PET-OMat-S (machine-learned potential) run on tetragonal Rb₂HgGeSe₄ (I4̄, No. 82) finished: minimum optical phonon frequency ω_min at the Γ point (imaginary modes negative) = 20.82 cm⁻¹
r2SCAN run on tetragonal Sc₅HfCu₄ intermetallic (P4/mmm, No. 123), Nb dopant on a Hf site, 1 in 4 finished: unit cell dimension a = 3.205 Å, c = 17.58 Å, mean dopant-site bond length (CN = 12) = 3.170 Å, ΔV/V (per-atom volumes) = -0.845 %